First-principles data

crystal  system  functional  remark  result
InN (P63mc) at a doping level of 2.0×10²¹ cm⁻³ (6.25% substitution of N by O)  non-SOC calculation, ordered array of neutral impurities, host at its undoped r2SCAN lattice constants  TASK on r²SCAN geometries  not checked against measurements  dopant scattering potential for electrons (rms matrix element times cell volume, between states 0.55 Å⁻¹ apart and 1.44 eV from the band edge) 39 eV Å³
CdTe (F-43m) with Cl on 1.56% of the Te sites (2.3×10²⁰ cm⁻³)  periodic array of neutral dopants, at the undoped r2SCAN+rVV10 lattice, no spin-orbit coupling  r²SCAN  not checked against measurements  dopant scattering potential for electrons (rms matrix element times cell volume, between states 0.42 Å⁻¹ apart and 0.82 eV from the band edge) 260 eV Å³
4H-SiC (P63mc) at a substitutional Pb doping level of 7.6×10²⁰/cm³ (1.56% of C lattice sites)  periodic neutral impurity centers of 3m symmetry, hexagonal site with a first shell of 4 Si, pristine r2SCAN lattice vectors, non-SOC calculation  r²SCAN  not checked against measurements; another form is close in energy, and other methods may prefer it  dopant scattering potential for electrons (rms matrix element times cell volume, between states 1.18 Å⁻¹ apart and 0.00 eV from the band edge) 110 eV Å³
Sn_Ti-doped TiO2 anatase (I41/amd) at 6.25% Ti-site occupancy (1.8×10^21 cm^-3)  non-SOC calculation, ordered array of neutral impurities, host at its undoped r2SCAN lattice constants  TASK on r²SCAN geometries  not checked against measurements  dopant scattering potential for electrons (rms matrix element times cell volume, between states 0.66 Å⁻¹ apart and 0.12 eV from the band edge) 53 eV Å³
wurtzite CdSe (P6₃mc) in which 2.78% of the Cd sites hold Ga, a dopant density of 4.9×10²⁰ cm⁻³  periodically arranged neutral impurities, cell dimensions from r2SCAN+rVV10 for the undoped crystal, no spin-orbit interaction  HSE06 on r²SCAN geometries  not checked against measurements  dopant scattering potential for electrons (rms matrix element times cell volume, between states 0.45 Å⁻¹ apart and 0.98 eV from the band edge) 240 eV Å³